formula & symmetry & case & method & theoretical VBM–CBM gap [eV] \\
\hline
K2AgSb & Cmcm & -2.25% uniaxial strain along [100] & B3PW91 & 2.1 \\